First-principles data

CuCoSe2 (P-4m2) by r2SCAN+rVV10 (remark: not the ground state; doubtful; without LO-TO splitting) => highest phonon wavenumber at q = 0 (without LO–TO splitting) 248 1/cm